Computed values

DFT (PBEsol) predicts that a Si atom occupying an Al lattice site (site 2 of 4) in IrAl (P3m1, trigonal) (under -3% of biaxial strain in the (0001) plane, 1 in 16) (remark: doubtful: it includes the strain energy of another functional's geometry) has a substitution energy of 0.4 eV.
DFT (PBEsol) gives the neutral Pt self-interstitial in platinum ditelluride (PtTe2) (P-3m1, trigonal) (27-atom cell) a density of states within about 0.4 eV of the Fermi level of 0.438 states/eV per atom.
DFT (PBEsol) gives a Si atom occupying an Al lattice site (site 2 of 2) in GaAlO3 (R3, rhombohedral) (1 in 8) a lattice constant a of 4.923 Å, a lattice constant c of 13.92 Å, a mean distance from the doped site to its 6 nearest neighbours of 1.827 Å and a change in volume per atom of 1.183 %.
r²SCAN+D3(BJ) predicts that Zr2Sn3Se10 (C2/m, monoclinic) has a mean distance from Zr to its 6 nearest neighbours of 2.707 Å.
HSE03 gives the neutral Li vacancy (site 2 of 2) in Li2CuMoWO8 (P1, triclinic) (26-atom cell) a calculated gap between filled and empty levels of 1.007 eV, a net spin moment of the cell of 3 μB and a largest spin moment on one atom of 1.003 μB.
PET-OMat-S (machine-learned potential) predicts that WGeSi (Cmcm, orthorhombic) has a bulk modulus of 188 GPa.
PBE+D3(BJ) predicts that a sheet of Janus PtSSe (P3m1) (2 layers) (remark: doubtful) has an ionization potential of 5.7 eV.
r²SCAN+D4 predicts that the neutral O interstitial in β-indium monoselenide (P63/mmc, hexagonal) (under -4.5% of biaxial strain in the (0001) plane, 32-atom cell, In-rich) (remark: doubtful: it includes the strain energy of another functional's geometry) has a formation energy of 0.0 eV.
r²SCAN+D4 gives In2GaAlO6 (Cm, monoclinic) (remark: doubtful: the cell and its end members may not have kept one structure) an energy of mixing from Ga3AlO6 and In3AlO6 in the Cm structure of 16.65 meV/atom.
hybrid DFT (HSE06) gives a Si atom occupying a Bi lattice site in a sheet of bismuth telluroiodide (BiTeI) (under +0.75% of biaxial strain in its plane, 14.3% Si) a calculated gap between filled and empty levels of 0.919 eV, a net spin moment of the cell of 1 μB and a largest spin moment on one atom of 0.208 μB.
DFT (LDA) gives a N atom occupying an O lattice site (next to 1 Al and 2 Nb) in aluminum niobate (AlNbO4) (Cmmm, orthorhombic) (1 in 16) a lattice constant a of 6.360 Å, a lattice constant b of 6.467 Å, a lattice constant c of 2.962 Å, a mean distance from the doped site to its 3 nearest neighbours of 1.963 Å and a change in volume per atom of 0.649 %.
DFT (PBEsol) gives the (11-20) surface of Na3LiS4 (P-6m2) (8.6 Å film) a calculated band gap of 1.3 eV.
DFT (PBEsol) gives Ni substituting for Li in NaLiTaNbO6 (R3) (1 in 4) a net spin moment of the cell of 1.001 μB and a largest spin moment on one atom of 1.060 μB.
PET-MAD-S 1.6 (machine-learned potential) gives Si substituting for As in Ag3AsO4 (P-43n) (1 in 4) a substitution energy of -3.8 eV.
DFT (r2SCAN) gives Sn2Ge3Si3 (P3m1) a lattice constant a of 4.107 Å and a lattice constant c of 13.46 Å.
DFT (PBEsol) predicts that the (11-20) surface of CdHgTe2 (P3m1) (9.2 Å film) has a mean distance to the nearest neighbour of 2.765 Å, a distance between the film's outermost nuclei of 7.318 Å and a shortest distance between two atoms of 2.746 Å.